DFT results

At the r²SCAN+rVV10 level, the etch step *Zn + *OH + HBr(g) → *Zn-Br + H2O(g) (HBr turning OH into H2O) on hydroxylated wurtzite ZnO(10-10), with 3.0 terminal OH, 3.0 bridging OH and 3.0 H2O per nm² (1.34 nm² cell) (remark: not checked against measurements) shows a ΔE_rxn with reactants and products at infinite separation of -1.04 eV, an E(adsorbed products) − E(separated reactants) of -1.60 eV and an E_des of the gaseous product of 0.56 eV.
At the rev-vdW-DF2 level, subsurface H_i beneath Ni/Si-terminated NiSi(010) (axes b < a < c, weakest-bound atom of a 10.4 H atoms/nm² adlayer (6 per cell), rest left on the surface, most stable site 2.15–4.3 Å below the surface) shows a signed vertical distance of H above the clean slab's top atoms of -3.27 Å, a shortest H–Ni distance of 1.65 Å, a shortest H–Si distance of 1.91 Å, a distance between H and its nearest H neighbour in the adsorbed layer of 4.89 Å and a QTAIM charge of H of -0.25 e.
At the HSE06 level, strontium incorporated on the gallium sublattice (Sr_Ga) in monoclinic Ga2O3 (charge 0, spin 1/2, on the Ga site with 6 O at a mean 2.00 Å, about C1 symmetry, nucleus: Ga with 4 O at 1.82 to 1.86 Å, 2.92 Å from the atom with the most spin) (remark: a lower, rearranged state exists; the isotropic part lacks core polarization) shows a smallest-magnitude principal value of the ⁶⁹Ga hyperfine tensor of -32.0 MHz, an intermediate-magnitude principal value of the ⁶⁹Ga hyperfine tensor of -32.9 MHz and a gallium-69 hyperfine parameter along the principal axis of strongest coupling of -34.4 MHz.
At the HSE06 (partly with r²SCAN force constants) + T-matrix and Boltzmann transport level, V on Zn's site in ZnInGaO4 in R3m (ordered model, charge +1, 2 unpaired electrons, no free-carrier scattering, 1e20 defects/cm³) (remark: the same calculation in r2SCAN missed its lab check on dopants that give free carriers; leaves out scattering by the defect's spin or reorientation; the real, disordered material conducts heat much less well) shows a ⟨τph-def⁻¹⟩ at 0.5 THz (mass difference only) of 0.00024 ns⁻¹, a ⟨τph-def⁻¹⟩ at 1 THz (mass difference only) of 0.0041 ns⁻¹, a ⟨τph-def⁻¹⟩ at 1.5 THz (mass difference only) of 0.024 ns⁻¹, a ⟨τph-def⁻¹⟩ at 2 THz (mass difference only) of 0.087 ns⁻¹, a ⟨τph-def⁻¹⟩ at 3 THz (mass difference only) of 1.0 ns⁻¹ and a ⟨τph-def⁻¹⟩ at 4 THz (mass difference only) of 4.5 ns⁻¹.
At the HSE06 ΔSCF on r²SCAN geometries level, the fluorine–vacancy complex (F_O–V_O) in bromellite (BeO) (charge -1, atom: Be with 2 O at 1.80 Å and 4 Be at 2.11 to 2.21 Å, 1.1 Å from the defect) (remark: such values missed their lab check, which had only other elements) shows an EB(Be 1s) − EB(Be 1s, perfect crystal) of -3.15 eV.
At the rev-vdW-DF2 level, Ru(CO)4 on O-precovered Ru(0001) (10.1 O/nm²) (simulation cell of 1.59 nm² in the surface plane) (remark: a ligand is bound by another atom than usual) shows a minimum Ru-Ru bond length between adsorbate and surface of 2.62 Å, a shortest C–Ru bond length between adsorbate and surface of 2.07 Å, a shortest O–Ru bond length between adsorbate and surface of 2.17 Å, a longest ruthenium-carbon bond length in the adsorbate of 1.93 Å, a longest carbon-oxygen bond length in the adsorbate of 1.24 Å and a Ru–O bond distance in the adsorbate of 2.35 Å.
At the r²SCAN level, a Zn atom (bonded to 4 O at 1.89 to 1.99 Å) in amorphous gallium zinc oxide with an atomic Ga:Zn ratio of 1:5 (no defects, quench #4) (remark: such values missed their lab check; a learned potential made the glass; the sign means little, as η is near 1) shows an electric quadrupole interaction constant C_Q(⁶⁷Zn) of -17.1 MHz and an EFG tensor asymmetry of 0.94.
At the LAK on r²SCAN geometries level, a Ga atom (neighbours O at 1.86, 1.88 and 1.91 Å; nearest metal Ga at 2.68 Å; 4.28 Å from the defect) with the most spin in its sphere at an O vacancy holding one H (charge 0; as H on metal; the missing O was bonded to 1 Ga and 3 Zn; nearest metals Zn at 1.5 Å, Ga at 2.0 Å, Zn at 2.5 Å, Ga at 3.1 Å and Zn at 3.1 Å) in amorphous In-Ga-Zn oxide (In:Ga:Zn = 1:3:6) (remark: not checked against measurements; a learned potential made the glass; the isotropic part lacks core polarization; this form is never the stable one in HSE06) shows a Fermi contact term of the ⁶⁹Ga nucleus of 2326 MHz, a smallest-magnitude principal value of the ⁶⁹Ga hyperfine tensor of 2250 MHz, an intermediate-magnitude principal value of the ⁶⁹Ga hyperfine tensor of 2251 MHz and a gallium-69 principal hyperfine parameter A of largest magnitude of 2475 MHz.
According to r²SCAN, one impact of a neutral 75 eV Ar atom on m-HfO2(-111) fluorinated to 18.3 F atoms/nm² (incident along the normal, aimed at a point 0.1 Å from the middle of the widest gap between the top atoms, on a line that passes 1.73 Å from F 1.0 Å above the top and 1.85 Å from F 0.3 Å above the top, slab at 0 K) (remark: not checked against measurements; an atom too slow to escape was removed all the same; one trajectory, not a mean) has an E_final − E_initial (relaxed slab + outgoing species at rest vs. untouched slab + free projectile) of 9.43 eV.
At the PBEsol ΔSCF on r²SCAN+rVV10 geometries level, an O atom (in C2H3O2; bonded to C, and to Si of the surface; one of 2 alike) of reacted acetic acid (split into C2H3O2 (on C and Si) and H (on C)) on adsorbate-free 4H-SiC(11-20) surface (adsorbed at an areal density of 0.93/nm²) (remark: not checked against measurements; other products may be lower) shows an O 1s binding energy shift relative to O bonded to C in gas-phase AcOH of -1.55 eV.
According to HSE06, the manganese–nitrogen complex (Mn_Ga–N_i) in GaN (charge +1, spin 2, about Cs symmetry, nucleus: Mn with 5 N at 1.83 to 2.03 Å, part of the defect and with the most spin) (remark: transition-metal guests' couplings missed their lab check; a state with opposed spins is lower; not HSE06's ground state; the orbital term is left out, and may be large) has an isotropic hyperfine constant a of ⁵⁵Mn of -75.1 MHz and a ⁵⁵Mn anisotropic hyperfine coupling b (A∥ = a + 2b) of -18.0 MHz.
According to r²SCAN+rVV10, one NH3 molecule in Si30B8O72 model of borosilicate glass with four B for every 15 Si (at one cell's bottleneck, in a ring of 7 Si and 7 O atoms, centred 1.27 Å from the nearest atom of the undisturbed glass, closest contact H to O 1.86 Å) (remark: not checked against measurements; the glass is a bond-switching model; a lower path may be missing) has an Ea for permeation (highest transition state on the easiest route through the glass vs. the free gas) of 0.63 eV, an Ea for diffusion (highest transition state on the easiest route through the glass vs. the most stable site) of 1.71 eV and a permeation-barrier zero-point correction ΔE_ZPE of 0.17 eV.
At the LAK on r²SCAN geometries level, a Zn atom (neighbours O at 1.93, 1.98, 2.05 and 2.12 Å; nearest metal Zn at 2.60 Å; 4.77 Å from the defect) at an O vacancy holding one H (charge 0; as H on metal; the missing O was bonded to 1 Ga and 2 Zn; nearest metals Ga at 1.7 Å, Zn at 2.0 Å, Zn at 2.1 Å, Ga at 2.9 Å and Zn at 3.3 Å) in amorphous gallium zinc oxide with an atomic Ga:Zn ratio of 1:1 (remark: a learned potential made the glass; it may ionize in a larger cell; this form is never the stable one in HSE06) shows a local s spin magnetization inside the PAW sphere of 0.005 electrons, an atomic p spin population (PAW sphere) of 0.002 electrons and an on-site d spin population (PAW sphere) of 0.000 electrons.
According to RPBE on rescaled rev-vdW-DF2 geometries, inward transport of fluorine atoms at the (110)-oriented copper surface (θ = 1.8 F atoms nm⁻², penetration from the preferred surface site to the preferred site 2.15–4.3 Å deep) (remark: not checked against measurements; has an imaginary mode, so a lower structure may lie near; a whole plane shifted sideways, so it may depend on the slab's size; the saddle leads to a state with a displaced host atom) has an effective barrier for the overall process, ZPE not included of 3.19 eV.
According to r²SCAN+rVV10//rev-vdW-DF2, the reaction CHCHCHCHCH* → CHCHCCHCH* + H* on Rh(100) (remark: not checked against measurements) has a ΔE of reaction with adsorbates at infinite separation of -0.47 eV.
At the optB88-vdW//rev-vdW-DF2 level, the reaction Si2H6* → SiH3SiH2* + H* on Si-terminated PtSi(011) (axes b < a < c) precovered with 17.7 Pt per nm² (simulation cell of 1.58 nm² in the surface plane) (remark: the same calculation in rev-vdW-DF2 missed its lab check on clean surfaces' barriers; no saddle, as the path falls straight to the products; a reactant or product has no intact minimum) shows a barrier along the proposed path, relative to the gas-phase reactant of -0.25 eV.
According to B3LYP-D4/C-PCM, the first transition state in the aqueous cleavage of the Si-C bond of Si(OH)F2-CH3 (a cluster model of a low-k organosilicate) by water (helped by NH3) (3 further explicit waters, etchant at 1 mol/L, associative path; at this point: Si-O forms and H transfer) has an internuclear distance of the scissile Si–C bond to the leaving group of 1.859 Å, an imag. freq. (abs. value) of 192 cm-1, a d(Si–O) of the forming bond of 2.073 Å and an angle between the incoming and leaving groups at the reaction center of 87 degrees.
According to HSE06 on r²SCAN geometries, an O atom (bonded to 1 Ga and 3 Zn at 1.88 to 2.06 Å) in amorphous Ga-Zn oxide (Ga:Zn = 1:2) (defect-free, quenched sample 6) (remark: such values missed their lab check; a learned potential made the glass) has a ¹⁷O quadrupolar coupling constant C_Q of -2.13 MHz.
According to r²SCAN+rVV10, the band of the rock of CH3 bonded to Si (mixed with the antisymmetric Si-C stretch of CH3 bonded to Si; the 3rd highest in wavenumber of 3 such; 2 modes per cell) at the reacting site before the step O-SiMe3* + AlMe2(OiPr) → O-AlMe(OiPr)* + SiMe4 (earlier: SiMe3(NMe2) binds at O-H and loses NMe2 as HNMe2) on (101) surface of α-cristobalite SiO2 with 4.9 Q³ silanols/nm² (lateral cell size 1.6 nm²) (remark: such values missed their lab check in r2SCAN+rVV10) has a harmonic vibrational frequency (intensity-weighted average) of 686 cm-1 and a harmonic frequency ω of the deuterated analog (D for H) of 537 cm-1.
At the rev-vdW-DF2 level, AlH3(N(CH3)3) adsorbed on Al/Rh-terminated RhAl(110) precovered with 15.8 Al per nm² (1.01 nm² cell) (remark: the surface itself rearranges; an adsorbed state may be short-lived) shows a net adsorbate charge (Bader partitioning of the electron density) of -0.52 e, a change in surface work function after adsorption of -1.29 eV and a highest-frequency harmonic mode of the adsorbate of 3048 cm-1.
At the r²SCAN+rVV10 level, the reaction Si-H* + In(acac)3 → Si-In(acac)2* + Hacac (ligand exchange on a hydrogen-ended surface) on H-terminated Si(100)-(2×1) with one H per dimer atom (periodic cell with a 1.18 nm² cross section) (remark: crowded by its periodic images) shows a ZPVE correction to ΔE‡ referenced to the adsorbed reactants of -0.09 eV and a ZPE contribution to the barrier height measured from the separated reactants of -0.09 eV.
According to r²SCAN on HSE06 geometries, B on Al's site next to S on N's site in wurtzite AlN in P63mc (charge 0, spin 1/2, about Cs symmetry, nucleus: Al with 4 N at 1.90 to 1.93 Å, 3.12 Å from the atom with the most spin, mean of 2 alike) (remark: this charge is never the stable one; the isotropic part lacks core polarization) has a ²⁷Al isotropic hyperfine coupling constant of 27.7 MHz and an axial part b of the aluminum-27 hyperfine interaction (A∥ = A_iso + 2b) of 1.76 MHz.
According to r²SCAN+rVV10, a bilayer of HfSSe (Se-Hf-S from the bottom) on HfSe2 sliding from AbC AbC to AbC BcA stacking (sites lettered from the bottom, anions in capitals, strained to a common lattice) (remark: not checked against measurements) has a unit-cell parameter of 3.716 Å, a biaxial lattice strain on HfSe2 of -0.85 %, an in-plane strain of the HfSSe layer (Se-Hf-S from the bottom), biaxial of 0.81 %, a magnitude of the electrostatic potential step across a lone HfSSe layer on this lattice of 0.069 V, a Δ(V_vac,top − V_vac,bottom) of -0.5 mV and a magnitude of ΔP_2D/2 on switching (out-of-plane dipole per unit area) of 0.002 pC/m.
According to rev-vdW-DF2, an ordered monolayer of the carboxylic acid C7H6O2 (R-COOH → RCOO* + ½ H2, R = phenyl) on bare Re(0001) (5.08 molecules per nm², 2 per cell) (remark: this kind of calculation missed its lab check; such changes were mostly too negative) has an overlayer-induced change in work function ΔW of -1.94 eV.
At the rev-vdW-DF2 level, SiH2Cl2 on Si-terminated CoSi2(111) with 0.7 iPr-DAD nm⁻² preadsorbed (1.49 nm² cell, iPr-dad: 1,4-diisopropyl-1,4-diazabutadiene) (remark: this method missed its lab check on clean surfaces; the clean surface's cell may differ in width) shows a shift in adsorption energy vs. the clean surface (positive if weaker) of -0.09 eV.
According to RPBE//rev-vdW-DF2, SiHCl3* dissociation into SiHCl2* and Cl* on the Si-terminated (112) surface of tetragonal MoSi2 with 5.6 preadsorbed I atoms per nm² (simulation cell of 1.24 nm² in the surface plane) (remark: the surface itself rearranges; the layer rearranges into a higher form than its reference, and a lower one may exist; the barrier may be too high, as the path starts above the reactants' lowest state; the search may have missed a lower arrangement of the layer) has an ETS − E(separately adsorbed products) of 0.77 eV.
At the RPBE on r²SCAN geometries level, substitutional sodium (Na_Hf) in Hf in P63/mmc (remark: not checked against measurements) shows a dissolution energy of Na, referenced to bulk Na of 1.85 eV.
At the HSE06 level, iridium incorporated on the titanium sublattice (Ir_Ti) in tetragonal O3SrTi (charge +1, spin 1, about C1 symmetry, nucleus: Sr with 12 O at 2.64 to 2.87 Å, 3.4 Å from the atom with the most spin) (remark: some of the distortion may be the host's own; the isotropic part lacks core polarization) shows a smallest-magnitude principal value of the ⁸⁷Sr hyperfine tensor of -0.45 MHz, a ⁸⁷Sr hyperfine principal value A2 (ordered by magnitude) of -0.53 MHz and a ⁸⁷Sr principal hyperfine coupling constant of largest magnitude of -1.01 MHz.
At the r²SCAN level, an O atom (bonded to 3 Ga; 2.60 Å from the defect) at interstitial H (charge -1; as H on metal; nearest metals Ga at 1.6 Å, Zn at 2.4 Å, Ga at 2.8 Å, Zn at 2.9 Å and Ga at 3.0 Å) in amorphous In-Ga-Zn-O (In:Ga:Zn = 1:4:1) (remark: not checked against measurements; a learned potential made the glass; usually not the lowest form at this charge; without the cell's charged background, about 0.2 eV higher per unit of positive charge; with the core hole its sign may differ) shows an O 1s BE shift (initial state only) vs. mean O BE of the defect-free film of 0.02 eV and an O 1s BE shift (initial state only, same atom, defective minus pristine) of -0.52 eV.
According to r²SCAN+rVV10, NaCl-type Zn0.67Mg0.33O with La on 4.17% of cation sites, compensated by 2.08% cation-site vacancies (zero external stress, random alloy modelled by one Zn29Mg16La2O48 SQS) has an effective coordination number of O of 5.6 and a mean bond length at O sites of 2.125 Å.
According to r²SCAN with HSE06 band edges, titanium incorporated on the aluminum sublattice (Ti_Al) in luzonite-type Ga0.75Al0.25As (alloy with an ordered atomic arrangement) (remark: this method missed its lab check) has a highest stable charge state of 1 e and a lower limit of the stable charge states of -1 e.
According to r²SCAN+rVV10, a ferroelectric Pca2_1 ZrO2(111) film sandwiched between Ru(0001) electrodes under short-circuit conditions (6 cation planes thick, hcp Ru strained to fit the film, abrupt single-domain model, polarization counted from cubic fluorite, with 1/2 F added for each outermost cation at its top interface) (remark: not checked against measurements; rough, as the potential in the film isn't linear; such voltages were far off in lab checks, mostly with the wrong sign) has an internal bias voltage at zero displacement field (top minus bottom electron barrier height) of -0.02 V.